| crystal | functional | remark | result |
|---|---|---|---|
| Ta$_5$B$_6$/Ga$_2$AsP (001) contact | r2SCAN with HSE06 band edges | this method failed its lab check | Schottky barrier Φ$_n$ 1.22 eV; Schottky barrier Φ$_p$ 0.58 eV |
| WN on GaN(10-10) | r2SCAN with HSE06 band edges | this method failed its lab check | Schottky barrier Φ$_n$ 0.71 eV; Schottky barrier Φ$_p$ 2.44 eV |
| Fe (110)/polar orthorhombic hafnia-structured ZrO$_2$ (210) interface | r2SCAN+rVV10 with HSE06 band edges | - | Schottky barrier Φ$_n$ 1.65 eV |
| SrSi/Si (111) contact, with Ga segregation | r2SCAN with HSE06 band edges | this method failed its lab check | Schottky barrier Φ$_n$ 0.74 eV; Schottky barrier Φ$_p$ 0.38 eV |